Calculated properties

When the band of the torsion of SH2 bonded to Zn (one mode per cell) at the reacting site before the step S-H* + HfCl4 → S-HfCl3* + HCl on mixed adlayer of H2S, SH and H on sphalerite-structure ZnS(110), formed by adsorbing one molecule per top-layer Zn and dissociating a third of the molecules (A_cell = 1.2 nm²) is calculated with rev-vdW-DF2 (remark: not checked against measurements), the infrared intensity (per cell, field normal to the surface) is 2.9 km/mol.
When SrTiO3 perovskite (2 Na_Sr + 1 O vacancy per 8 f.u.) (relaxed to zero stress, lowest-energy configuration sampled, SG P1) is calculated with r²SCAN+rVV10 (remark: not checked against measurements; its symmetry isn't settled), the effective coordination number of Na is 10.3, the largest displacement of Na from its ideal site is 0.22 Å, the mean bond length of Ti is 1.932 Å, the shortest bond of Ti is 1.799 Å, the effective coordination number of Ti is 5.6 and the largest displacement of Ti from its ideal site is 0.18 Å.
When a lone Bi adatom on the hydroxylated α-Al2O3(0001) surface at a bridging-OH density of 15.3 nm⁻² (adsorbed without reacting with the surface) is calculated with r²SCAN+rVV10 (remark: this method missed its lab check), the binding energy against the free atom (positive if bound) is 0.29 eV.
We ran r²SCAN-D4//ωB97X-D3(BJ) on the gas-phase reaction MoO2I2 + (CH3)3CNH2 → MoO2((CH3)3CNH)I + HI (remark: the same calculation in ωB97M-V missed its lab check on activation energies) and found that its activation enthalpy at 298 K (from separated reactants, singlet path) is 22.9 kJ/mol.
We ran r²SCAN+rVV10//rev-vdW-DF2 on the Rh(CH2CHCH2)(CO)2* → Rh(CO)2* + CH2CHCH2* step on MnP-type RhSi(011) (setting b < a < c) with Si termination and 12.6 Si atoms nm⁻² of precoverage (lateral cell area: 1.58 nm²) (remark: the same calculation in rev-vdW-DF2 missed its lab check on clean surfaces' barriers; the search may have missed a lower arrangement of the layer) and found that its energy of the transition state relative to the gas-phase reactant is -1.82 eV and its energy of the transition state less that on the clean surface, both relative to the gas is 1.17 eV.
We ran HSE06-D3(BJ)//r²SCAN+rVV10 with a CCSD(T) cluster correction on the reaction N-H* + SiMe2Cl2 → N-SiMe2Cl* + HCl (first ligand exchange) on β-Si3N4(0001) slab with 6.0 NH2 and 6.0 NH surface sites per nm² (lateral cell size 1.50 nm²) (remark: not checked against measurements) and found that its adsorption energy before reaction (negative if bound) is -0.50 eV.
We ran ωB97X-D3(BJ) on the transition state of the gas-phase protolysis Co(EtCp)2 + HI → Co(EtCp)I + EtCpH (doublet path, step 1 of 2; EtCpH: 1-ethylcyclopentadiene) and found that its magnitude of the imaginary frequency is 1079 cm-1, its total Hirshfeld charge on the first reactant's atoms is 0.33 e and its net spin population on the first reactant's atoms is 0.93.
We ran HISS on an O vacancy with added F near the interface of amorphous ZrO2 on amorphous Al2O3 (0.1 Å into the amorphous Al2O3 from interface 1) (remark: one site in one model; one charge is only metastable; the glass itself may hold the carrier; the same calculation in HSE06 missed its lab check) and found that its transition level above valence band of amorphous ZrO2 (0/-1) is 5.89 eV.
We ran HSE06 on interstitial Mo in 4H-SiC (4H polytype, charge +1, spin 1/2, about C3v symmetry, nucleus: Si with 4 C at 1.78 to 2.06 Å and 1 Mo at 2.19 Å, 2.19 Å from the atom with the most spin, mean of 3 alike) (remark: the isotropic part lacks core polarization) and found that its principal ²⁹Si hyperfine value (smallest in size) is 11.6 MHz, its principal ²⁹Si hyperfine value (middle in size) is 15.4 MHz and its principal ²⁹Si hyperfine value (largest in size) is 16.1 MHz.
We ran r²SCAN molecular dynamics on the recoil ejection of AlCl from the surface of initially clean Al(100) with 3.1 Cl atoms added per nm² (kick along the outward normal to the group fragment of 1 Al and 1 Cl as a whole with ligands that it shared with its neighbours, which has 6 Al-Al and 1 Cl-Al bonds to the surface and whose Al lies 3.98 Å below the highest atom, 1.27 nm² cell at 0 K, one trajectory after a recoil of 4.351 eV) and found that its rise of the fragment of 1 Al and 1 Cl (at 159.24 fs) is 3.53 Å, its rise of the fragment of 1 Al and 1 Cl (at 202.1 fs) is 4.01 Å, its rise of the fragment of 1 Al and 1 Cl (at 252.74 fs) is 4.51 Å, its rise of the fragment of 1 Al and 1 Cl (at 307.28 fs) is 5.03 Å and its rise of the fragment of 1 Al and 1 Cl (at 357.93 fs) is 5.51 Å.
When a complex of La at the Hf position and La at the Hf position in monoclinic HfO2 (charge -1, spin 1/2, about C1 symmetry, nucleus: O with 2 Hf at 2.08 to 2.12 Å and 2 La at 2.38 to 2.39 Å, 2.52 Å from the atom with the most spin) is calculated with HSE06 (remark: this charge is never the stable one; the sign means little, as η is near 1), the quadrupole coupling eQVzz/h of ¹⁷O is 1.20 MHz and the field-gradient asymmetry η is 0.98.
We ran r2SCAN on an O vacancy with added F near the Si4O5N2/Si(001) interface (0.6 Å into the a-Si4O5N2 from interface 1) (remark: one site in one model; not checked against measurements) and found that its passivation reaction energy (negative if exothermic) exchanging atoms with F2 molecules (Fermi level at mid-gap of Si) is -5.09 eV and its passivation reaction energy (negative if exothermic) from HF, releasing 1/2 H2 (Fermi level at mid-gap of Si) is -2.27 eV.
When Zn on Al's site next to a vacancy of N in wurtzite AlN in P63mc (net spin 0 μB at charge +2 and 1 μB at charge +1) is calculated with HSE06 (remark: such values missed their lab check), the relaxation energy (charge +2, from the geometry of charge +1) is 1.13 eV, the Huang Rhys factor (charge +2, from the geometry of charge +1) is 32, the effective phonon energy (charge +2, along the +2/+1 configuration coordinate) is 31 meV, the relaxation energy (charge +1, from the geometry of charge +2) is 1.22 eV, the Huang Rhys factor (charge +1, from the geometry of charge +2) is 33 and the effective phonon energy (charge +1, along the +2/+1 configuration coordinate) is 33 meV.
When the protonolysis reaction SiH2IOCH3(g) + CH3OH(g) → SiH2(OCH3)2(g) + HI(g) is calculated with ωB97X-D3(BJ), the activation entropy at 298 K and 1 bar (from separated reactants, singlet path) is -175.8 J/(mol K) and the zero-point contribution to the activation enthalpy (from separated reactants, singlet path) is 7.2 kJ/mol.
We ran r²SCAN+rVV10 on rev-vdW-DF2 geometries on an ordered monolayer of the carboxylic acid C19H38O2 (R-COOH → RCOO* + ½ H2, R = octadecyl) on clean β-Mo2N (001) surface (grafting density 3.69 molecules/nm², 2 per simulation cell) (remark: not checked against measurements; r2SCAN+rVV10's magnetism here may be an artefact; the uncoated surface has a lower, rebuilt form) and found that its reaction energy per molecule (from the uncoated surface and the gas, negative if favourable) is -3.96 eV.
When the band of the Hf-Cl stretch of Cl bonded to Hf (2 modes per cell) at the reacting site after the step O-H* + HfCl4 → O-HfCl3* + HCl on hydroxylated (001)-oriented monoclinic ZrO2 surface with 7.5 × 10¹⁴ bridging OH/cm² (A_cell = 1.1 nm²) is calculated with r²SCAN+rVV10 (remark: such values missed their lab check in r2SCAN+rVV10; the product may have lower forms; less sure, as it couples to atoms that were held), the harmonic wavenumber (intensity-weighted mean) is 323 cm-1 and the harmonic wavenumber with D in place of H is 325 cm-1.